First-principles data

[PBEsol] Si5CGe4 [R3m, no. 160], +3% biaxial strain in the (0001) plane, other dimensions held: mean nearest-neighbor separation = 2.285 Å, smallest first-neighbour distance of germanium = 2.387 Å, longest Ge–X distance (X = first-shell neighbor) = 2.416 Å
[PBE] manganese diboride [P6/mmm, no. 191], +4.5% shear strain between [11-20] and [0001] (remark: not the ground state): mean nearest-neighbor separation = 1.888 Å, smallest first-neighbour distance of boron = 1.723 Å, longest B–X distance (X = first-shell neighbor) = 1.724 Å
[PBE] CuO [Fm-3m], on the lattice of NiO (remark: doubtful): mean nearest-neighbor separation = 2.106 Å, average distance from the Cu site to its 6 nearest neighbors = 2.106 Å
[PBE] SnSSe, freestanding sheet, +2.25% uniaxial strain in its plane, at right angles to a shortest lattice vector, other dimensions held: mean nearest-neighbor separation = 2.658 Å, thickness t measured between outermost atomic centres = 3.263 Å, smallest first-neighbour distance of sulfur = 2.613 Å, longest S–X distance (X = first-shell neighbor) = 2.650 Å
[PBEsol] Ni3Sn2Bi2 [C2/m, no. 12], -3% biaxial strain in the (010) plane, other dimensions held: mean nearest-neighbor separation = 2.582 Å, smallest first-neighbour distance of bismuth = 2.529 Å, longest Bi–X distance (X = first-shell neighbor) = 2.724 Å
[PBE+D3(BJ)] Cd2AsI [P3m1, no. 156], +4.5% shear strain between [0001] and [1-100]: mean nearest-neighbor separation = 2.681 Å, smallest first-neighbour distance of iodine = 3.020 Å, longest I–X distance (X = first-shell neighbor) = 3.032 Å
[r2SCAN+D3(BJ)] WMoS2Se2 [Pm, no. 6], +3% biaxial strain in the (001) plane, other dimensions held: mean nearest-neighbor separation = 2.467 Å, smallest first-neighbour distance of tungsten = 2.421 Å, longest W–X distance (X = first-shell neighbor) = 2.547 Å
[PBEsol] MoZrS4, freestanding sheet, on the lattice of HfZrS4: mean nearest-neighbor separation = 2.478 Å, thickness t measured between outermost atomic centres = 2.850 Å, average distance from the Mo site to its 6 nearest neighbors = 2.462 Å
[rVV10] GeSb2Se2Te2, sheet, +1.5% uniaxial strain along a shortest lattice vector: mean nearest-neighbor separation = 2.899 Å, thickness t measured between outermost atomic centres = 10.97 Å, smallest first-neighbour distance of selenium = 2.684 Å, longest Se–X distance (X = first-shell neighbor) = 2.876 Å, in-plane transverse strain = -0.455 %
[PBE] Hf2CoPt2Si4 [Imm2, no. 44], on the lattice of Hf2CoNi2Si4: mean nearest-neighbor separation = 2.380 Å, Pt-site bond distance averaged over the first neighbor shell = 2.589 Å
[PBE] FeCo [Pm-3m, no. 221], on the lattice of BeCo: mean nearest-neighbor separation = 2.244 Å, average distance from the Fe site to its 8 nearest neighbors = 2.244 Å
[PBEsol] Al2CoCu [P4/mmm, no. 123], on the lattice of Ti2CoCu: mean nearest-neighbor separation = 2.552 Å, average distance from the Al site to its 14 nearest neighbors = 2.759 Å
[PBEsol] Sc3Al2N5 [I4/mmm], +3.38% shear strain between [110] and [001]: mean nearest-neighbor separation = 2.112 Å, smallest first-neighbour distance of nitrogen = 2.087 Å, longest N–X distance (X = first-shell neighbor) = 2.315 Å
[PBE] HfTiS4, sheet, +2% biaxial strain in its plane: mean nearest-neighbor separation = 2.485 Å, thickness t measured between outermost atomic centres = 2.841 Å, smallest first-neighbour distance of hafnium = 2.552 Å, longest Hf–X distance (X = first-shell neighbor) = 2.557 Å
[PBEsol] Au2SnS3 [Imm2], on the lattice of Au2SnSe3: mean nearest-neighbor separation = 2.421 Å
[PBE] Y2Sc2Al3N7 [R-3m], +3.6% shear strain between [1-100] and [0001]: mean nearest-neighbor separation = 2.183 Å, smallest first-neighbour distance of yttrium = 2.329 Å, longest Y–X distance (X = first-shell neighbor) = 2.379 Å